Computed values

At the r2SCAN+rVV10 level, Y6Al3O [Cmc21] shows a volume of 25.4 Å³ per atom.
According to r2SCAN+U, BaMo(AsO$_4$)$_2$ [C2/m] has a volume of 15.1 Å³ per atom.